Calculated properties

Calculations on Al1 Ni4 in I4/m, no. 87 with DFT (r2SCAN) yield a mean Bader atomic volume of nickel of 12.4 Å³ and a mean Bader atomic volume of aluminum of 5.0 Å³.

Calculations on B1 Ga1 Mo1 in Cmcm, no. 63 with DFT (r2SCAN) yield a mean Bader charge on molybdenum atoms of 0.59 e, a mean Bader charge on gallium atoms of 0.06 e and a mean Bader charge on boron atoms of -0.65 e.

With r2SCAN+rVV10, we obtain for C13H10BrN3O in P-1 an energy above hull (E_hull) of 238 meV atom⁻¹, a cohesion energy of 5.17 eV per atom and a mass density of 1.80 g/cm3.

With DFT (r2SCAN), we obtain for Au1 Cu4 Ga2 in Immm, no. 71 a n(Cu 3d) per atom summed over filled states of 9.7, an occupied Cu 3d band center relative to the Fermi level of -3.21 eV, a n(Au 5d) per atom summed over filled states of 9.6, an occupied Au 5d band center relative to the Fermi level of -5.01 eV, a n(Ga 4s) per atom summed over filled states of 1.3 and an occupied Ga 4s band center relative to the Fermi level of -6.77 eV.